First-principles data

1. CdLi2SSe2SiTe in Cm, biaxially strained by +0.8% in the (001) plane: DFT (r2SCAN) (remark: without LO-TO splitting) ω_max(Γ) 487 cm⁻¹
2. AlIn5Ir4Ni2 in I4/mmm: hybrid DFT (HSE06) minimum optical phonon frequency ω_min at the Γ point (imaginary modes negative) 69.23 cm⁻¹
3. Pd3Pt6ScY2 in C2/m, biaxially strained by -0.75% in the (010) plane: DFT (PBEsol) (remark: without LO-TO splitting) ω_max(Γ) 234 cm⁻¹
4. IrKS2 in P3m1: DFT (r2SCAN) theoretical E_g 1.3 eV
5. NbPd2 in Immm, biaxially strained by -2% in the (100) plane: rVV10 volume 16 Å³ per atom
6. Al3GaP3Sb in P3m1: rev-vdW-DF2 minimum optical phonon frequency ω_min at the Γ point (imaginary modes negative) 48.98 cm⁻¹
7. CdSe5Sn4 in I4/m: vdW-DF harmonic average of the effective mass of holes over crystal directions 0.282 m_0
8. AuLiTlY in F-43m: HSEsol (remark: doubtful: the gap is so narrow that the bands may be crossed or inverted) theoretical E_g 0.1 eV
9. CaGeTe2 in R-3m: DFT (PBEsol) (remark: without LO-TO splitting) ω_max(Γ) 195 cm⁻¹
10. Au in Fm-3m: r2SCAN+rVV10 density of states within about 0.2 eV of the Fermi energy 0.270 states/eV per atom, average Fermi velocity 14.23 10⁵ m/s, Drude plasma energy ħω_p averaged over directions 9.139 eV, direction-averaged ρλ 8.491 10⁻¹⁶ Ω m²; vs lab value: plasma energy = 8.6 eV (Drude fit to optical data)
11. CuSb3Ta2 in P-4m2: hybrid DFT (HSE06) volume 20 Å³ per atom
12. AuC2Cs in P4/mmm: DFT (PBEsol) volume 29 Å³ per atom
13. Mo3W5 in Pm: DFT (PBEsol) formation enthalpy 0.1 eV per atom
14. Cs3S3Sb in R3m: DFT (PBEsol) theoretical E_g 2.4 eV
15. Cd2Hg3S2Te3 in R3m: PET-OMAD-S+D3(BJ) (machine-learned potential) formation enthalpy -0.2 eV per atom
16. BrClH2O2Pb2 in P3m1: DFT (r2SCAN) minimum optical phonon frequency ω_min at the Γ point (imaginary modes negative) 30.58 cm⁻¹
17. BrNaO2Sr2 in R-3m: SevenNet-l3i5 (machine-learned potential) C44 2.11 GPa, Poisson's ratio ν_H in the Hill approximation 0.391
18. gray tin (tin), biaxially strained by -1% in the (110) plane: LAK density of states within about 0.2 eV of the Fermi energy 0.033 states/eV per atom, strain energy 1.926 meV/atom, average in-plane stress (tensile positive) -0.821 GPa
19. CrB-type niobium monoboride: RPA@r2SCAN formation enthalpy -0.8 eV per atom
20. Co4Ti3Fe in Im-3m: DFT (PBEsol) density of states within about 0.2 eV of the Fermi energy 1.516 states/eV per atom, spin polarization near the Fermi level -40.85 %, largest atomic spin magnetic moment 2.471 μ_B
21. AgLa2Y in P4/mmm: PET-OMAD-S (machine-learned potential) (remark: without LO-TO splitting) ω_max(Γ) 115 cm⁻¹
22. B2 IrSc in Pm-3m: hybrid DFT (HSE06) theoretical E_g 0.0 eV
23. BaKO6V2 in Fm-3m: PBEsol+DMFT long-time d-shell moment in the paramagnet (maximum over sites) 0.177 μ_B, max. instantaneous d moment 1.513 μ_B, quasi-particle mass in units of the bare band mass 1.332
24. AgHg2BS4 in Pmn21: DFT (r2SCAN) formation enthalpy -0.3 eV per atom